Calculated properties

When the reaction O-H* + HfCpCl3 → O-HfCl3* + CpH (HfCpCl3 = trichloro(cyclopentadienyl)hafnium) at a full inhibitor layer of aniline (bound by aniline + OH* → C6H6N* + H2O; 4.2 per nm²) on a-HfO2 with an OH site density of 6.7 sites/nm² (cell footprint 1.19 nm²) is calculated with optB88-vdW//r2SCAN+rVV10 (remark: not checked against measurements; a surface atom is drawn up, over an unknown barrier; from a constrained structure, not a true saddle; one patch of a glass that a learned potential made; the inhibitors move aside, over an unknown barrier), the energy of the transition state with respect to the separated reactants is 2.91 eV, the barrier height measured from the adsorbed state is 3.67 eV and the change in transition-state energy on inhibition, inhibited minus uninhibited, most favourable site on each surface is 4.08 eV.